First-principles data

crystal & symmetry & theory & calculated absolute deviation of the optical gap from 3.1 eV [eV] \\
\hline
CaInBr3 & Cmcm & derived from G0W0 with the Bethe-Salpeter equation (from r2SCAN) & 1.39 \\
Li$_{2}$KP & Fm$\bar{3}$m, No. 225 & derived from G0W0 with the Wannier-Mott model (from r2SCAN) & 0.29 \\